We ran HSE06 on r2SCAN geometries on an In atom (bonded to 6 O; 3.72 Å from the defect) at an O vacancy (charge 0; the missing O was bonded to 2 In and 2 Ga; nearest metals Ga at 1.6 Å, Ga at 1.7 Å, In at 2.6 Å, In at 2.8 Å and Ga at 3.4 Å) in amorphous In-Ga oxide (In:Ga = 2:1) (remark: such values missed their lab check, which had only other elements; a learned potential made the glass; includes a lasting rearrangement of the glass) and found that its ¹¹⁵In NMR quadrupolar coupling parameter C_Q is 196 MHz.